DFT results

* Cl atom transfer from adsorbed Al(CH₃)₂Cl₂ to the Al-terminated Al₃Ti(110) surface, leaving Al(CH₃)₂Cl*: rev-vdW-DF2 (remark: the saddle is mainly another motion than the bond's breaking) Al–Cl distance in the transition state, breaking bond 2.52 Å, magnitude of the TS imaginary frequency with the slab atoms held fixed 69 cm-1, net Bader charge of the adsorbate at the transition state -1.02 e, ZPVE correction to the forward barrier height -0.01 eV